DFT results

Formula & Space group & Method & Modulus of rigidity [GPa] & Modulus of elasticity [GPa] \\
\hline
Ge1 Sn1 Te2 & Pmc21 & r2SCAN+rVV10 & 16 & 40 \\